At the DFT-HSE06 level, a-GeSiSbTe (atomic ratio Ge:Si:Sb:Te = 8:11:25:56) (remark: a learned potential made the glass) shows a calculated energy gap excluding band tails of 1.369 eV.